{"formula": "tetragonal La2Rh4NiPdB2", "sg": "I4/mmm, tetragonal", "xc": "r²SCAN", "remark": "without LO-TO splitting", "highest Γ-point phonon frequency [cm^-1]": 576}
{"formula": "rhombohedral Ga2AlBP4", "sg": "R3m, rhombohedral", "case": "-2.25% biaxial strain in the (11-20) plane, other dimensions held", "xc": "r²SCAN", "lowest ω_opt(Γ) (< 0 if imaginary) [cm^-1]": 70.75}
{"formula": "tetragonal ordered Zn0.5Cd0.5Te", "sg": "P-4m2, tetragonal", "case": "3 + 3 superlattice", "xc": "GGA-PBEsol", "mean atomic volume [Å3/atom]": 30.9}
{"formula": "monoclinic NbWVC3", "sg": "Cm, monoclinic", "xc": "GGA-PBEsol", "heat of formation [eV/atom]": -0.18}
{"formula": "YInS2", "sg": "R-3m", "xc": "GGA-PBEsol", "bulk modulus B [GPa]": 48}
{"formula": "Na2HfWO6", "sg": "R-3", "xc": "HSE", "heat of formation [eV/atom]": -2.56}
{"formula": "monoclinic KNaLi2Be4P4", "sg": "C2/m, monoclinic", "xc": "GGA-PBEsol", "average ε∞": 8.344, "n∞ (orientational average)": 2.889}
{"formula": "SrNiCl6", "sg": "R-3m", "xc": "LDA", "mean atomic volume [Å3/atom]": 21.0}